Computed values

compound	space group	system	functional	remark	result
Hf2TiGeO8	Cmmm	Si substituting for Ge, 1 in 4	DD-RSH-CAM	-	calculated largest energy gap near the Fermi level 4.486 eV; calculated E$_{gap}$ (HOMO-LUMO) 4.486 eV
YAu2Al2	I4/mmm	(100) surface, 4.1 Å film	r2SCAN+D3(BJ)	-	density of electronic states g(E) within roughly 0.2 eV on either side of the Fermi level 1.006 states/eV per atom
RbTlIn$_{2}$Cl$_{4}$	P2/m, monoclinic	-	hybrid DFT (HSE06)	-	lattice parameter a 7.989 Å; unit-cell edge length b 4.619 Å; lattice parameter c 7.992 Å
ScPtAgIn(110) surface	F$\bar{4}$3m, cubic	d$_{slab}$ = 4.7 Å	DFT (PBEsol)	-	surface energy σ 1.20 J m⁻²
YPt$_{5}$As	P4/mmm, tetragonal	neutral V$_\text{Pt}$ defect (10-fold site), 28 atoms/cell	r2SCAN+D3(BJ)+SOC	-	density of electronic states g(E) within roughly 0.4 eV on either side of the Fermi level 0.286 states/eV per atom
MgNiIn(100) surface	Pnma, orthorhombic	d$_{slab}$ = 4.3 Å	HSE12s+SOC	doubtful	density of electronic states g(E) within roughly 0.2 eV on either side of the Fermi level 0.721 states/eV per atom
Ca$_{3}$RhCu(100) surface	Pmmn, orthorhombic	d$_{slab}$ = 12.6 Å	DFT (PBEsol)	-	work function 3.04 eV
Sc$_{3}$RhGa$_{3}$Si$_{2}$	P31m, trigonal	Zr$_\text{Sc}$ defect, 1-in-9 replacement	HSE12	-	density of electronic states g(E) within roughly 0.4 eV on either side of the Fermi level 0.233 states/eV per atom